Computed values

## zincblende BP [F-43m], Zn_i center
r²SCAN results
remark: a lower state may be missing; the spin is unsure
unpaired-spin count for q = +2: 0.0
unpaired-spin count for q = +1: 1
on-site magnetic moment of Zn in the +1 charge state, integrated over the PAW sphere: 0.07 μ_B

## H-terminated Si(001)-(2×1) under −1.5% biaxial strain, reaction BH3(g) + H* → BH2* + H2(g) (exchange with a surface group; the two bonds swap partners) at a surface Si atom, cell cross-section 2.29 nm² parallel to the surface
rev-vdW-DF2//r2SCAN+rVV10 results
remark: not checked against measurements; a higher saddle may lie on the way; no saddle was found
activation barrier relative to the adsorbed state: 0.71 eV

## zinc-blende AlAs [F-43m]
PBEsol (partly with r2SCAN force constants) + 3- and 4-phonon and isotope scattering results
remark: not checked against measurements
⟨τ_ph⁻¹⟩ (0.5 THz, 300 K): 1.4 ns⁻¹
⟨τ_ph⁻¹⟩ (1 THz, 300 K): 3.3 ns⁻¹
⟨τ_ph⁻¹⟩ (1.5 THz, 300 K): 5.0 ns⁻¹
⟨τ_ph⁻¹⟩ (2 THz, 300 K): 14 ns⁻¹
⟨τ_ph⁻¹⟩ (3 THz, 300 K): 36 ns⁻¹
⟨τ_ph⁻¹⟩ (4 THz, 300 K): 43 ns⁻¹

## gas-phase oxidative addition Ru(C2H5)Cp(CO) + SiH2Cl2 → RuH(SiHCl2)(C2H5)Cp(CO)
ωB97X-D3(BJ) results
remark: the bond is only partly broken in the product
r(Si···H) in the product (cleaved bond): 1.91 angstrom
Mayer's bond order for the ruptured silicon-hydrogen bond in the reaction product: 0.28
length of the newly formed Ru–Si bond in the product: 2.31 angstrom
Mayer bond order of the product's new ruthenium–silicon bond: 0.85
length of the newly formed Ru–H bond in the product: 1.60 angstrom
Mayer bond order of the product's new ruthenium–hydrogen bond: 0.62

## RhSi [P213], off-center O on Si's site
PBEsol + defect scattering theory results
remark: not checked against measurements; only the initial slope, as a whole at.% may add far less
residual resistivity per atomic percent in the dilute limit: 534 μΩ cm per at.%

## prereaction complex for the insertion Nb(CH3)3Cl2(g) + SiH2(g) → Nb(SiH2Cl)(CH3)3Cl(g), singlet state
PBE0-D3(BJ)//ωB97X-D3(BJ) results
remark: not checked against measurements
ΔH(298 K) relative to separated reactants: -109.4 kJ mol⁻¹

## the reaction MoF6(g) + 7/2 SiH3N(CH3)2(g) → MoSi2(s) + 3/2 SiF4(g) + 7/2 CH3NCH2(g) + 7 H2(g)
optB88-vdW//rev-vdW-DF2 results
remark: this method missed its lab check, putting depositions too far uphill
ΔE_el for the reaction: -2.39 eV
free energy change of the reaction at 200 °C, 1 bar of each gas: -7.42 eV
free energy change of the reaction at 300 °C, 1 bar of each gas: -8.29 eV
free energy change of the reaction at 400 °C, 1 bar of each gas: -9.19 eV

## organosilicate glass (SiCOH) with CH3/Si = 1 (Si22C22O33H66 model), one NH3 molecule, saddle-point configuration at the limiting constriction of one cell, centered 1.79 Å from the nearest atom of the unperturbed glass matrix, minimum contact distance 2.21 Å (H to H)
r2SCAN+rVV10 results
remark: the glass is a bond-switching model; what the saddle joins is unconfirmed; the barrier is only a lower bound for its path; a lower path may be missing
highest harmonic frequency of the guest (host atoms fixed): 3560 cm-1
2nd highest harmonic frequency from the guest-only partial Hessian: 3560 cm-1
harmonic wavenumber ν̃ of the 3rd highest guest mode in a rigid glass matrix: 3440 cm-1
guest harm. vib. freq. (4th highest, glass fixed): 1640 cm-1
guest harm. vib. freq. (5th highest, glass fixed): 1640 cm-1
guest harm. vib. freq. (6th highest, glass fixed): 1060 cm-1